First-principles data

Crystal, Space group, Case, Functional, Remark, Result
In5CP2N2, C2/m, -, DFT-PBEsol, -, density 7.054 g/cm^3; mean nearest-neighbour distance 2.348 angstrom; unit-cell parameter a 11.12 angstrom; b-axis length 5.095 angstrom; unit-cell edge length c 7.847 angstrom; conventional unit cell angle β 134.3 °
Mo1 O6 W1, Pm, "sheet, 1L", DFT (LDA), doubtful: it includes the strain energy of another functional's geometry, formation energy per atom -2.31 eV atom⁻¹